V<sub>3</sub>TaN (No. 221) by SevenNet-0 (machine-learned potential) -> polycrystalline shear modulus in the Voigt-Reuss-Hill approximation 17.46 GPa, E<sub>Hill</sub> 51.43 GPa, C11 414.3 GPa, C12 265.4 GPa, C44 2.30 GPa, polycrystalline Poisson's ratio ν (Hill average) 0.473
Sc<sub>2</sub>Ti<sub>3</sub>Ir (No. 166) by DFT (PBEsol) -> C13 95.20 GPa, C33 172.6 GPa, C44 39.72 GPa, maximum site-projected spin moment 0.360 μB, polycrystalline Poisson's ratio ν (Hill average) 0.369, aggregate compressional wave velocity V<sub>P</sub> 4.965 km s⁻¹
BaSbAsO<sub>6</sub> (No. 149) by rev-vdW-DF2 (remark: doubtful: it includes the strain energy of another functional's geometry) -> E<sub>form</sub> -1.97 eV/atom
WMo<sub>2</sub>Se<sub>2</sub>Te<sub>4</sub> (No. 156) by r2SCAN+rVV10 -> average volume per atom 24.6 Å³/atom
SrCuAsF (No. 129) by PET-MAD-S 1.6 (machine-learned potential) (remark: without LO-TO splitting) -> highest Γ-point phonon frequency 314 1/cm
Cd<sub>4</sub>Zn<sub>3</sub>S<sub>6</sub>Se (No. 160) by HSE06 hybrid DFT -> average volume per atom 23.5 Å³/atom
Ga<sub>4</sub>AlP<sub>2</sub>Sb<sub>3</sub> (No. 8) by HSE06 hybrid DFT -> m<sub>e</sub>* 0.22 m_0
Sn<sub>5</sub>S<sub>2</sub>Se<sub>2</sub>Te (No. 160) by PET-OMat-S (machine-learned potential) -> polycrystalline shear modulus in the Voigt-Reuss-Hill approximation 9.81 GPa, E<sub>Hill</sub> 26.74 GPa, C11 68.15 GPa, C12 22.87 GPa, C13 26.04 GPa, C33 30.88 GPa